When a Zn atom (bonded to 5 O; to 4 O without the defect; 3.83 Å from the defect) at interstitial H (charge -1; as H on metal; nearest metals Zn at 1.8 Å, In at 1.9 Å, Zn at 2.5 Å, In at 3.4 Å and Zn at 3.5 Å) in amorphous InGaZnO4 (cooled at 3 K/ps) is calculated with r²SCAN (remark: not checked against measurements; a learned potential made the glass; usually not the lowest form at this charge; includes a lasting rearrangement of the glass; without the cell's charged background, about 0.2 eV higher per unit of positive charge; with the core hole its sign may differ), the initial-state Zn 1s core-level shift (CLS) from the mean Zn binding energy in the defect-free film is 0.00 eV and the change in the atom's initial-state Zn 1s binding energy on introducing the defect is 0.00 eV.